alpha-ZrI2 [P21/m], sheet, 1 layer; rVV10; hole mass (harmonic mean over directions) 1.059 m_e
ZrSeHI [R3m]; LDA (VWN); hole mass (harmonic mean over directions) 0.940 m_e